Simulation summary

Compound, Space group, System, Theory, Remark, Result
NiTaO4, I41md, "(100) surface, 9.8 Å film", PBEsol+U, -, E_vac − E_VBM 7.21 eV
Mg2FeO4, "Fddd, no. 70", "neutral V(Mg), pure-element reservoirs, 28-atom supercell", MS1, doubtful: it includes the strain energy of another functional's geometry, formation energy 6.30 eV
Cs3ClBr2, P-3m1, "(10-10) surface, 4.3 Å film", HISS, -, calculated electronic band gap 4.81 eV
TlSe-type InGaTe2, I4/mcm, -, HSE, -, calculated maximum bandgap in the neighbourhood of the Fermi energy 0.222 eV; calculated HOMO-LUMO gap 0.222 eV
Fe3Ni13, "P-6m2, no. 187", "Pd(Ni) (next to 12 Ni), 1 out of 39", r²SCAN, doubtful: it includes the strain energy of another functional's geometry, ΔE_sub 0.17 eV
TiNbMoAl, P4mm, "(110) surface, 6.9 Å film", r²SCAN, -, work function φ 4.61 eV
Mg5In, C2/m, "Ca substituting for Mg (site 3 of 3), 1 in 45", GGA-PBEsol, doubtful, electronic density of states near the Fermi level (within about 0.4 eV) 0.407 states/eV per atom
SrNi2Si2N, "I4/mmm, no. 139", "neutral V(N), pure-element reservoirs, 30-atom supercell", HSE, doubtful: it includes the strain energy of another functional's geometry, formation energy 2.54 eV
NbPd5Ag2, "I4/mmm, no. 139", -, r²SCAN, -, electronic density of states near the Fermi level (within about 0.4 eV) 0.441 states/eV per atom
rock-salt NbC, "Fm-3m, no. 225", "La(Nb), 1 out of 27", r2SCAN+rVV10, doubtful, ΔE_sub 3.70 eV
Cu2CdSiS4, Pmn21, "Ta substituting for Cu, 1 in 8", GGA-PBEsol, -, ΔE_sub 3.56 eV
SrCaAg, I4mm, -, SevenNet-0 (machine-learned potential), -, volume 34.4 Å3/atom